## bixbyite In2O3, Zn_In–Zr_In center, charge 0, on the In site with 6 O at 2.18 Å and the In site with 6 O at 2.13 to 2.23 Å, atom: Zn with 6 O at 2.10 to 2.33 Å, part of the defect
DFT-r2SCAN results
Zn Bader charge q (ground state): 1.37 e

## clean Cu(111), Zn atom (bonded to 2 C, and to 2 Cu of the surface) of intact adsorbed ZnEt2, surface coverage 0.67 nm⁻²
r2SCAN on r2SCAN+rVV10 geometries results
remark: at best metastable, as a reacted form is lower
ground-state q_Bader(Zn): 0.64 e
final-state Bader charge of Zn, including the core-hole charge: 1.03 e
core-hole-induced increase in the adsorbate's Bader electron count (overestimates CT): 0.66

## TiSi [Pnma], Zn migration by the interstitial mechanism, axes b < c < a
DFT-r2SCAN results
Q_B(Zn, TS) from Bader charge analysis: -0.66 e
Zn magnetic moment at the saddle point: 0 μ_B
relaxation volume at the saddle point: 21.6 Å3
shortest Zn–Ti separation in the transition-state geometry: 2.20 Å
shortest Zn–Si separation in the transition-state geometry: 2.22 Å

## clean amorphous InGaZnO4, surface Zn atom (bonded to 3 O, and to N of the adsorbate; 1.0 Å below the adsorbate-free surface's top heavy atom) beside the adsorbed product of the step Hf(NMe2)3* → Hf(NMe2)2* + NMe2* (earlier: Hf(NMe2)4 dissociates at its bond to NMe2), surface coverage 0.86 nm⁻²
r2SCAN on r2SCAN+rVV10 geometries results
remark: one small patch, and a learned potential made the glass; the product may have lower forms
ground-state q_Bader(Zn): 1.25 e
final-state Bader charge of Zn, including the core-hole charge: 1.81 e

## tetragonal Ta [P42/mnm], Zn_i migration
DFT-r2SCAN results
Q_B(Zn, TS) from Bader charge analysis: -0.98 e
Zn magnetic moment at the saddle point: 0 μ_B
relaxation volume at the saddle point: 19.1 Å3
shortest Zn–Ta separation in the transition-state geometry: 2.34 Å

## hydroxylated wurtzite ZnO(0001), with 5.6 bridging OH per nm², surface Zn atom (bonded to 3 O, and to O of the adsorbate; 1.3 Å below the adsorbate-free surface's top heavy atom; one of 2 alike) beside the adsorbed product of the step OH* + H2O2 → OOH* + H2O, coverage 0.92 per nm²
r2SCAN on r2SCAN+rVV10 geometries results
remark: the slab has an unscreened polarization field; the product may have lower forms
ground-state q_Bader(Zn): 1.27 e
final-state Bader charge of Zn, including the core-hole charge: 1.84 e
range of initial-state Zn 2p3/2 core-level shifts among like atoms (max − min): 0.25 eV

## clean Ni(111), Zn atom (in C2H5Zn; bonded to C, and to 3 Ni of the surface) of the adsorbed product of the step ZnEt2 → ZnEt* + Et*, surface coverage 1.20 nm⁻²
r2SCAN on r2SCAN+rVV10 geometries results
remark: the product may have lower forms
ground-state q_Bader(Zn): 0.50 e
final-state Bader charge of Zn, including the core-hole charge: 0.81 e
core-hole-induced increase in the adsorbate's Bader electron count (overestimates CT): 0.76